Calculated properties

DFT (r2SCAN) predicts that the Ti6In2N(10-11) surface (space group P-3m1) (terminated by 2 Ti over In) has a tensile surface stress averaged over directions of 0.7 N/m.
r2SCAN+U gives the MnPtF6(10-11) surface (space group R-3) (terminated by a half layer of Mn over F) a tensile surface stress averaged over directions of -0.8 N/m.
DFT (r2SCAN) predicts that the La2CF2(01-12) surface (space group P-3m1) (terminated by LaF over C) has a tensile surface stress averaged over directions of 1.0 N/m.
DFT (r2SCAN) gives the Y2Co2Cu(011) surface (space group Immm) (terminated by a half layer of Cu over Co) a tensile surface stress averaged over directions of 1.1 N/m.
DFT (r2SCAN) predicts that a (100) slab of copper(I) hexafluoroantimonate (CuSbF6) (space group Fm-3m) (terminated by F over CuSbF4) has a tensile surface stress averaged over directions of 1.0 N/m.
DFT (r2SCAN) gives the (001) surface of Ru2Si (space group Pnma) (ending in Ru over Si) a tensile surface stress averaged over directions of 2.3 N/m.
r2SCAN+rVV10 gives the chalcopyrite InGaSb2(101) surface (terminated by a half layer of Sb over In) a tensile surface stress averaged over directions of 1.2 N/m.
DFT (r2SCAN) predicts that the MgB9N(01-12) surface (space group R-3m) (terminated by Mg (out of MgN) over N (out of MgN) and B) has a tensile surface stress averaged over directions of -2.6 N/m.
DFT (r2SCAN) predicts that the (101) surface of Hf2N2S (space group Immm) (ending in Hf over N) has a tensile surface stress averaged over directions of 1.5 N/m.
DFT (r2SCAN) gives the Zr4CuP(001) surface (space group P4/mcc) (terminated by a half layer of CuP over 4 Zr) a tensile surface stress averaged over directions of 1.3 N/m.
DFT (r2SCAN) gives the CuTi2S4(01-12) surface (space group R-3m) (terminated by S over S and Cu) a tensile surface stress averaged over directions of 0.3 N/m.
DFT (r2SCAN) gives the tetragonal Heusler Rh2CoSb(112) surface (terminated by Rh2CoSb over Rh2CoSb) a tensile surface stress averaged over directions of 2.7 N/m.
DFT (r2SCAN) gives the In3(PO4)2(100) surface (space group I-43d) (terminated by a half layer of O over P, 2 O, 3 In, 2 O, P, 4 O and P) a tensile surface stress averaged over directions of 0.8 N/m.
DFT (r2SCAN) predicts that the CaIn(101) surface (space group I4/mmm) (terminated by 2 In over Ca) has a tensile surface stress averaged over directions of 0.3 N/m.
r2SCAN+rVV10 predicts that the Zn5Te4S(100) surface (space group Imm2) (terminated by Zn5Te4S over Zn5Te4S) has a tensile surface stress averaged over directions of 0.3 N/m.
DFT (r2SCAN) gives the (10-1) surface of Ca2PdCu (space group P21/m) (ending in Cu over Ca) a tensile surface stress averaged over directions of 0.0 N/m.